Calculated properties

Calculations on the reaction Al(CH3CH(CH2)CH3)(Cp)* → Al(Cp)* + CH3CH(CH2)CH3* on Al-terminated RuAl(100) with rev-vdW-DF2 (remark: this method missed its lab check; the saddle has no imaginary mode on a rigid slab) yield an activation barrier from the adsorbed reactant of 0.74 eV.